Computed values

Q: What does r2SCAN+U give for the (110) surface of MgMnSi2O6 [C2/c] (ending in O over Mn)?
A: The m$_{loc}$ of the uppermost Mn sites is 4.03 μ_B.